r²SCAN+rVV10 predicts that PtSe2O5 (C2/c) has a mean on site force constant (Pt) of 379 N/m, a mean on site force constant (Se) of 487 N/m and a mean on site force constant (O) of 242 N/m.

HSE06 predicts that Ag3(SO4)F (P-43m) has an electronic permittivity of 3.14, a refractive index of 1.77, a birefringence of 0.000, a reflectance below the gap of 0.078 and an electronic polarisability of 12.4 Å³ per formula unit.

r²SCAN predicts that BaGe2P2 (P42mc) (at 600 K) has a lattice thermal conductivity (a) of 1.1 W/(m K), a lattice thermal conductivity (b) of 1.1 W/(m K) and a lattice thermal conductivity (c) of 1.1 W/(m K).

r²SCAN gives Cs3NaPb4 (Cmcm) a rms displacement at 298 K (Pb, a) of 0.195 Å, a rms displacement at 298 K (Pb, b) of 0.186 Å and a rms displacement at 298 K (Pb, c) of 0.177 Å.

r²SCAN gives Yb2Si2O7 (C2/m) (at 300 K) a frequency below which heat is carried in 100 nm grains (50%) of 76 cm-1 and a frequency below which heat is carried in 100 nm grains (90%) of 336 cm-1.

r²SCAN gives Sr5Ge3 (I4/mcm) (remark: has imaginary modes; without LO-TO splitting) a top optical phonon of 200 cm⁻¹.

In the lab, Na2W4O13 (P-1) shows a formation enthalpy of -2.352 eV/atom. r²SCAN gives Na2W4O13 (C2/m) an energy above hull of 6 meV/atom, a cohesive energy of 6.06 eV/atom, a density of 6.29 g/cm³ and a formation energy with spin-orbit coupling of -2.315 eV/atom.

r²SCAN predicts that BiScMoO6 (P-31c) (remark: has imaginary modes) has a most imaginary phonon frequency of -132 cm-1 and a highest phonon frequency of 756 cm-1.